melt-quenched amorphous InGaZnO4 (quench rate 270 K/ps), In atom (neighbours O at 2.04, 2.06, 2.08 and 2.14 Å; nearest metal Ga at 2.87 Å; 2.43 Å from the defect) at an O vacancy (charge +2; the missing O was bonded to 2 In and 1 Ga; nearest metals Ga at 1.9 Å, In at 2.4 Å, In at 2.6 Å, Ga at 3.5 Å and Ga at 3.5 Å) by DFT (r2SCAN) (remark: not checked against measurements; a learned potential made the glass; without the cell's charged background, about 0.2 eV higher per unit of positive charge; with the core hole its sign may differ) → ΔE_B(In 1s, initial state) with respect to the pristine-film In average 0.45 eV, In 1s binding energy shift without final-state effects, relative to the same atom in the absence of the defect 0.71 eV